Formula; System; Theory; Remark; Spin-up minus spin-down s-electron count in the atomic PAW sphere [electrons]
amorphous InGaZnO4 (cooled at 270 K/ps); "H atom (neighbours Zn at 1.70 Å (which has 4 O); nearest O at 2.33 and 2.37 Å) with the most spin in its sphere at interstitial H (charge 0; as H on metal; nearest metals Zn at 1.7 Å, Ga at 2.4 Å, Zn at 2.5 Å, Ga at 2.8 Å and In at 3.0 Å)"; r²SCAN; "a learned potential made the glass; the structure isn't a minimum in HSE06; this form is never the stable one in HSE06"; 0.235